monoclinic Pt2Ca3Si4 (C2/m)
functional: r²SCAN
Bader partial charge averaged over Ca sites: 1.39 e
Bader partial charge averaged over Pt sites: -2.11 e
Bader partial charge averaged over Si sites: 0.01 e

Ba5V2O4S8 (Cmce)
functional: r²SCAN
electron DOS mass m_de: 3.9 m_0
effective density of states at the conduction band edge at room temperature: 2e+20 per cm³
energy separation between the two lowest conduction bands: 0.00 eV
effective hole mass: 2.7 m_0
m*_DOS,h: 7.8 m_0
valence-band effective DOS at room temperature: 5.5e+20 per cm³